Formula	System	Theory	Remark	Result
gaseous niobium pentafluoride (NbF5)	Nb atom (bonded to 5 F), one molecule in free space	PBEsol ΔSCF on r2SCAN+rVV10 geometries	its lab check passed, but lacked some of these elements; less sure for a transition metal in a compound	ΔBE(Nb 3d5/2) vs. gas-phase NbCl5 (reference Nb bonded to 5 Cl) 2.37 eV
Si(100)-(2×1) with the dangling bond of every dimer atom saturated by one H	Nb atom (bonded to H and 5 Cl) of intact adsorbed NbCl5, at a coverage of 0.85/nm²	r2SCAN ΔSCF on r2SCAN+rVV10 geometries	not checked against measurements; less sure, as electrons probably drifted into a level that the hole pulls down; less sure for a transition metal in a compound	ΔBE(Nb 3d5/2) vs. gas-phase NbCl5 (reference Nb bonded to 5 Cl) -2.34 eV; final-state contribution to the Nb 3d5/2 core-level shift relative to Nb bonded to 5 Cl in gas-phase NbCl5 -1.84 eV
gaseous (tert-butylimido)tris(diethylamido)niobium (Nb(NtBu)(NEt2)3)	Nb atom (bonded to 4 N), one molecule in free space	RPBE ΔSCF on r2SCAN+rVV10 geometries	its lab check passed, but lacked some of these elements; less sure for a transition metal in a compound	ΔBE(Nb 3d5/2) vs. gas-phase NbCl5 (reference Nb bonded to 5 Cl) -4.78 eV